Calculated properties

crystal, space group, theory, remark, lowest photon energy with direct absorption coefficient α_dir ≥ 1 μm⁻¹ [eV], computed absorption threshold measured from the band-gap energy [eV], lowest photon energy with direct absorption coefficient α_dir ≥ 10 μm⁻¹ [eV], 589 nm absorption coefficient due to k-conserving transitions [per μm], photovoltaic efficiency limit of a 0.5 μm film from direct optical transitions [%]
TmTlGeCl₆, P312, r2SCAN+rVV10 shifted to the HSE06 gap, 4f levels left out, 4.79, 0.20, 4.83, 0.00, 0.0
Lu(ClO₄)₃·3H₂O, P1̄, r2SCAN+rVV10 shifted to the HSE06 gap, -, 8.26, 0.37, 8.73, 0.00, 0.0
LiAgF4, C2/m, r2SCAN shifted to the HSE06 gap, -, 3.23, 0.32, 3.92, 0.00, 2.3
Au₂SrF₈, I4̄, r2SCAN shifted to the HSE06 gap, -, 4.78, 0.06, 6.39, 0.00, 0.0
Al₄Sc₂Sr₆O₁₅, C2, r2SCAN shifted to the HSE06 gap, -, 6.07, 0.29, 6.52, 0.00, 0.0
TlFr₅F₆, C2/m, r2SCAN shifted to the HSE06 gap, -, 5.99, 0.04, 6.05, 0.00, 0.0
La₂PbF₈, C2/m, r2SCAN shifted to the HSE06 gap, -, 7.01, 0.06, 7.03, 0.00, 0.0
C14H8N2S2, P21/c, r2SCAN+rVV10 shifted to the HSE06 gap, -, 2.88, 0.01, 3.02, 0.00, 6.0
AlKF₄, P4/mbm, r2SCAN shifted to the HSE06 gap, -, 9.99, 0.45, 10.57, 0.00, 0.0
C₂₄H₃₆N₂O₄S₂, P1̄, r2SCAN+rVV10 shifted to the HSE06 gap, -, 4.76, 0.00, 4.85, 0.00, 0.0
CaN₂H₂₀B₄, Aea2, r2SCAN+rVV10 shifted to the HSE06 gap, -, 7.14, 0.06, 7.39, 0.00, 0.0
AlHgCsF₆, Imma, r2SCAN shifted to the HSE06 gap, -, 5.64, 1.06, 6.25, 0.00, 0.0
Zr₂Fe₂Ca₃SiO₁₂, I4₁/acd, r2SCAN+U shifted to the HSE06 gap, -, 4.39, 0.04, 4.79, 0.00, 0.0
RbTaP₂O₈, P3̄, r2SCAN shifted to the HSE06 gap, -, 5.44, 0.06, 5.50, 0.00, 0.0
ordered K₂.₅Na₀.₅CeS₃O₁₂, C2/m, r2SCAN+U shifted to the HSE06 gap, -, 6.97, 2.14, 8.08, 0.00, 0.0
La₂TeO₅, P2₁/c, r2SCAN shifted to the HSE06 gap, -, 4.16, 0.15, 4.60, 0.00, 0.0